First-principles data

slab model of the orthorhombic Pca21 HfO₂ (010) surface (free-standing, 6 cation layers), polar axis c, 2×1 cell, bare, doped with 1 Si for Hf per 53 Å² cell, dopants in the second cation layer at the face with the higher vacuum level before doping; PBEsol on r2SCAN+rVV10 geometries (remark: the same calculation in r2SCAN+rVV10 missed its lab check); segregation energy from the film's middle (negative if favorable) -0.502 eV per Si